With DFT (PBE), we obtain for Te at the P position in ordered SnAs0.75P0.25 in Pm-3m (site fraction 1/4) (remark: doubtful) a substitution energy of -0.5 eV.